First-principles data

Calculations on a Sb atom occupying a Ge lattice site (SbGe) in ordered GeSe0.75S0.25 (space group P-1) (chemically ordered alloy, 2i lattice site, coordination shell of 1 S and 2 Se with mean radius 2.53 Å) with r2SCAN+rVV10 yield a Bader charge on Sb for defect charge state q = +1 of 1.05 e and a Bader charge on Sb for defect charge state q = -1 of 0.52 e.